Crystal & Space group & System & Functional & Remark & ΔE$_{sub}$ [eV] \\
\hline
TaSi$_2$ & No. 151 & Si-site Mo (Mo$_{\mathrm{Si}}$), 1 of 18 replaced & r2SCAN+SOC & - & 2.2 \\
InCuHfSe$_3$ & No. 63 & In-site Cd (Cd$_{\mathrm{In}}$), 1 of 6 replaced & r2SCAN+rVV10 & doubtful: it includes the strain energy of another functional's geometry & 0.7 \\
ZnIn$_2$ & No. 225 & In-site Sn (Sn$_{\mathrm{In}}$), 1 of 16 replaced & r2SCAN meta-GGA & - & 0.2 \\
AgAl$_3$As$_2$Te$_2$ & No. 115 & Te-site Se (Se$_{\mathrm{Te}}$), 1 of 8 replaced & PET-MAD-S 1.6 (machine-learned potential) & - & -0.6 \\
CaHfIr & P4/nmm & Ta substituting for Hf, 1 in 8 & PET-OMAD-S (machine-learned potential) & - & 0.7 \\
Ru$_6$CoAg & No. 123 & Ag-site Au (Au$_{\mathrm{Ag}}$), 1 of 4 replaced & PET-OMat-S (machine-learned potential) & - & -0.8 \\
Li$_5$HF$_4$ & No. 166 & Li-site Zn (Zn$_{\mathrm{Li}}$) (site 2 of 3), 1 of 20 replaced & SevenNet-0 (machine-learned potential) & - & 1.4 \\
GeAsSe & - & As-site P (P$_{\mathrm{As}}$) in a sheet, 1 of 12 replaced & DFT (PBEsol) & - & 0.0 \\
SrB2S4 & Cc & Cl substituting for S (site 2 of 4), 1 in 24 & r2SCAN+D4 & - & 1.4 \\
6H-BaFeO$_3$ & No. 194 & Ba-site K (K$_{\mathrm{Ba}}$) (site 2 of 2), 1 of 6 replaced & DFT (PBEsol) & - & 3.8 \\
zinc-blende Si$_{0.5}$Ge$_{0.5}$ & - & Si-site Rh (Rh$_{\mathrm{Si}}$), 1 of 16 replaced & DFT (PBEsol) & - & 0.9 \\
Ru$_2$PtNiAl$_4$ & No. 123 & Ni-site Co (Co$_{\mathrm{Ni}}$), 1 of 4 replaced & r2SCAN+rVV10 & - & 0.4 \\
Ag$_2$TlAlS$_4$ & No. 82 & Al-site Si (Si$_{\mathrm{Al}}$), 1 of 4 replaced & PET-OMat-S+D3(BJ) (machine-learned potential) & - & 1.2 \\
TaNbMo6 & P4/mmm & W substituting for Nb, 1 in 4 & DFT-LDA & doubtful: it includes the strain energy of another functional's geometry & 0.2 \\
kagome-staircase Ni$_3$V$_2$O$_8$ & - & Ni-site Pd (Pd$_{\mathrm{Ni}}$) (site 1 of 2), 1 of 6 replaced & DFT (PBEsol) & - & 1.9 \\
YNb$_2$Pd$_9$ & No. 139 & Pd-site Zn (Zn$_{\mathrm{Pd}}$) (site 1 of 4), 1 of 18 replaced & optPBE-vdW & doubtful: it includes the strain energy of another functional's geometry & 0.7 \\